Ba2PtGa [R3m] by HSE06 (remark: doubtful) => Fermi-surface average of vF 2.913 10⁵ m/s
monoclinic Mg2Nb2Se7 [#12] by LDA => V/N 26.7 Å³/atom
tetragonal Mg3Zr2Ru [#123] by r2SCAN => DOS within ~0.2 eV of EF 0.888 states/eV per atom, Drude ħω_p (rms average over x, y and z) 3.974 eV, in-plane Drude plasma frequency 4.577 eV, ωp ∥ c 2.339 eV, mean ρ0 × λ over crystal directions 12.32 10⁻¹⁶ Ω m², ab-plane ρ × λ 9.382 10⁻¹⁶ Ω m²
monoclinic CsK2Rb2F5 [#12] by LDA => calculated Eg 5.38 eV